Br₆LiPuSr (P3̄1c, no. 163) | r2SCAN+U | Pu spin moment magnitude (with SOC) 4.65 Bohr magnetons | total ms (with SOC) 4.86 μB per formula unit
CaIn₂LaPd₄ (P6̄m2, no. 187) | DFT (r2SCAN) | reflectance (λ = 450 nm) 43 % | reflectance (λ = 550 nm) 42 % | reflectance (λ = 633 nm) 63 % | reflectance (λ = 650 nm) 65 %
FeNi₄ (I4/m, no. 87) | DFT (r2SCAN) | interband imaginary permittivity ε″ at 3 eV 13 | interband imaginary permittivity ε″ at 5 eV 4.9
Ba6Mn5OS15 (C2221) | DFT (r2SCAN) | calculated lowest direct bandgap 0.41 eV
BiFO₄W (C2/m, no. 12) | hybrid DFT (HSE06) | calculated Eg 5.4 eV
Li3Mg5SnAs3 (R3m) | r2SCAN with spin–orbit coupling | VB spin splitting 0.00 meV | spin-orbit-induced spin splitting in the conduction band 0.00 meV
AsAuTe (Pca2₁, no. 29) | r2SCAN+rVV10 | elastic shear modulus 19.7 GPa | Young's modulus 50.7 GPa | Poisson's ratio ν 0.29 | density ρ 8.52 g/cc | bulk modulus B 29.3 GPa | universal anisotropic index 5.9
Ti4PN2S (P-6m2) | DFT (r2SCAN) | 3p orbital population per S atom (occupied states) 4.6 | band center ε_3p − EF of occupied S states -5.56 eV
B₂GaInNb₄ (P6̄m2, no. 187) | DFT (r2SCAN) | electronic DOS at the Fermi energy 0.28 per eV per atom
NaLi2LaBr6 (R3) | hybrid DFT (HSE06) | calculated lowest direct bandgap 5.60 eV | calculated electronic band gap Eg with SOC included 5.33 eV | calculated spin-orbit-corrected direct band-gap energy 5.52 eV
Co₂FeO₄ (Imma, no. 74) | r2SCAN+U | shortest Co–O bond length 1.93 Å | shortest Fe–O bond length 2.00 Å
EuLiO₁₂P₄ (C2/c, no. 15) | DFT (r2SCAN) | energy above hull (E_hull) 0.0 meV/atom | cohesion energy 5.42 eV/atom | density ρ 3.49 g/cc
AuIn₃Y₂ (Pmm2, no. 25) | DFT (r2SCAN) | free-carrier plasma frequency 4.19 eV | RMS Fermi velocity 5.53 ×10⁵ m/s | figure of merit ρ0λ 16.7 ×10⁻¹⁶ Ω m² | minimum plasma energy ħω_p 3.62 eV | largest principal plasma frequency 4.97 eV | ρ × λ (best axis) 12.2 ×10⁻¹⁶ Ω m²
Ag₆Au₅Cu (Immm, no. 71) | DFT (r2SCAN) | mean Bader atomic volume of copper 12.7 Å³ | mean Bader atomic volume of silver 15.8 Å³ | mean Bader atomic volume of gold 19.1 Å³
Bi₂NiO₆Ti (R3, no. 146) | r2SCAN+U | mean Ni spin moment together with the spin it induces in its surroundings 2 Bohr magnetons
Br₆LiRbW (C2/c, no. 15) | r2SCAN+U+rVV10 | E_f -1.1 eV/atom
C₇H₇NO₄ (Pna2₁, no. 33) | r2SCAN+rVV10 | E_f -0.2 eV/atom
Ga₄HfRh (Cmcm, no. 63) | DFT (r2SCAN) | bare Drude plasma energy 4.07 eV | lowest bare plasma energy over all polarisations 3.10 eV | lowest volume plasmon energy Ep 15.07 eV | solar absorptance of an opaque sample 40 % | daylight transmission at 10 nm thickness 16 % | width of the photon-energy range with hyperbolic dispersion 0.00 eV
P₂Pd₇Zn (I4/mmm, no. 139) | DFT (r2SCAN) | elastic shear modulus 52.4 GPa | Young's modulus 143 GPa | Poisson's ratio ν 0.36 | density ρ 9.72 g/cc | bulk modulus B 171 GPa | universal anisotropic index 0.25
C14 Laves phase Au₂K | DFT (r2SCAN) | density of states at the Fermi level with spin-orbit coupling 0.23 per eV per atom
NiRhZn₂ (P4/mmm, no. 123) | DFT (r2SCAN) | ⟨q_Bader⟩(Ni) -0.13 e | ⟨q_Bader⟩(Rh) -0.59 e | ⟨q_Bader⟩(Zn) 0.36 e
As₂Cs₄O₅ (Cm, no. 8) | r2SCAN+rVV10 | effective hole mass along a direction 6° from the a axis 1.9 m₀ | b-axis hole effective mass 3.6 m₀ | hole effective mass at 6° from the c* axis 4.3 m₀
AuC₃NH₅Cl (P2₁/m, no. 11) | r2SCAN+rVV10 | splitting of the top two valence bands 0.51 eV
Li3AgAt4 (I-42m) | r2SCAN+rVV10 | electric field gradient (EFG) Vzz at silver nuclei 0.028 ×10²¹ V/m² | EFG asymmetry (Ag) 0.00 | electric field gradient (EFG) Vzz at astatine nuclei 24.0 ×10²¹ V/m² | EFG asymmetry (At) 0.01